{"formula": "bare Co(0001) versus methylated amorphous SiO2 (a model of SiOCH), with 2.8 Si-CH3 and 1.4 OH per nm²", "case": "initial uptake of bis(ethylcyclopentadienyl)ruthenium after the inhibitor bis(dimethylamino)dimethylsilane (100 Pa; a layer with a one-molecule gap in each cell wherever it stays, which leaves Co(0001) and SiOCH with none), precursor at 10 Pa", "xc": "transition-state theory on optB88-vdW//r2SCAN+rVV10 (no better than guessing on published processes)", "remark": "r2SCAN+rVV10 missed its lab check on sticking probabilities; first steps on ideal surfaces, not a film's selectivity; one patch of a glass that a learned potential made; the limits are for a further step that takes 1 s or no time; the slab may have a lower form; this approach missed its lab check on selectivity; uptake on Co(0001) may be too high; uptake on SiOCH may be too high", "lower limit of log_10[R_uptake(Co(0001))/R_uptake(SiOCH)] at 150 °C": 14.3, "upper estimate of log10 of the uptake rate on Co(0001) relative to SiOCH at 150 °C": 18.0}